Simulation summary

formula, case, functional, remark, result
vacant O site near the interface of orthorhombic-phase HfO2(100) on amorphous SiO2, "3.0 Å deep on the o-HfO2 side of interface 2, site bound to 4 Hf", HISS, one site in one model; the defect moves or rebonds away from this site; a nearby site is lower; a lower state of another sort isn't counted; the same calculation in HSE06 missed its lab check, "Fermi energy, from the orthorhombic HfO2 VBM, at which charge states +2 and 0 are equally stable 5.00 eV"
vacant O site near the interface of orthorhombic-phase HfO2(100) on amorphous Al2O3, "5.8 Å deep on the o-HfO2 side of interface 2, site bound to 3 Hf", TASK, one site in one model; the same calculation in HSE06 missed its lab check, "Fermi energy, from the orthorhombic HfO2 VBM, at which charge states +2 and +1 are equally stable 3.25 eV; Fermi energy, from the orthorhombic HfO2 VBM, at which charge states +1 and 0 are equally stable 3.77 eV; Fermi energy, from the orthorhombic HfO2 VBM, at which charge states 0 and -2 are equally stable 5.02 eV"